DFT results

Compound	Symmetry	Case	Functional	E_vac − E_CBM [eV]	experiment
(110)-oriented MgZnSi2As4 surface	I-4, no. 82	outermost layer As, subsurface ZnSi, from the bulk band edges	HSE06	3.82	-
La4As2O3S6	Iba2	(110) surface, ending in S over As and S, from the bulk band edges	HSE06	3.22	-
BaAu2Se2	I41/amd	(103) surface, ending in half a plane of Au over Se, from the bulk band edges	HSE06	3.01	-
(001)-oriented Rb2Pb4O7 surface	P-1, no. 2	outermost layer Pb, subsurface Pb and O, from the bulk band edges	HSE06	4.06	-
Fe3Si2O8	P21/c	(100) surface, ending in O over FeSiO2, from the bulk band edges	r2SCAN+U	5.48	-
(010)-oriented Ca3In2As4 surface	Pnnm, no. 58	outermost layer Ca, subsurface As, from the bulk band edges	r2SCAN+rVV10	2.52	-
(10-1)-oriented BaCaGeS4 surface	P2_1/m, no. 11	outermost layer Ca, subsurface 3 S, from the bulk band edges	HSE06	1.72	-
(100)-oriented Ba2HfSnO6 surface	Fm-3m, no. 225	outermost layer HfSnO4, subsurface Ba2O2, from the bulk band edges	r²SCAN	1.20	-
FeAl3	P42/mnm	(111) surface, ending in Al over 2 Al, from the bulk band edges	HSE06	4.02	-
Ba2HgS3	Pnma	(100) surface, ending in Ba over S, from the bulk band edges	r2SCAN+rVV10	3.01	-
(100)-oriented Sb2Se3 surface	Fdd2, no. 43	outermost layer Sb, subsurface Se, from the bulk band edges	r2SCAN+rVV10	4.12	Sb2Se3 (Pnma): electron affinity = 4.15 eV
(100)-oriented YBO3 surface	Cmcm, no. 63	outermost layer YBO3, subsurface O, from the bulk band edges	r²SCAN	0.59	-
RbCrO3Cl	P21/c	(001) surface, ending in O over RbCrCl, from the bulk band edges	HSE06	4.11	-
Ba2Pd(AsO4)2	C2/m	(001) surface, ending in O over O and Ba, from the bulk band edges	HSE06	2.92	-
half-Heusler ScPtSb	F-43m	(100) surface, ending in ScSb over Pt, from the bulk band edges	HSE06	2.83	-
(001)-oriented 6-MnP4 surface	P-1, no. 2	outermost layer P, subsurface P and Mn, from the bulk band edges	HSE06	4.64	-